the second transition state of attack by aqueous HF with H3O⁺ on the InN model cluster InF2(H2O)-NHIn(OH)2(H2O) (In–N cleavage pathway) (3 further explicit waters, etchant at 1 mol/L, its parts already together, a path on which the metal first binds the new group; at this point: In-N breaks and 2 H transfers) was studied in B3LYP-D4/C-PCM, where its In–N_LG distance (LG: leaving group) equals 2.997 angstrom and its imag. freq. (abs. value) equals 134 cm⁻¹.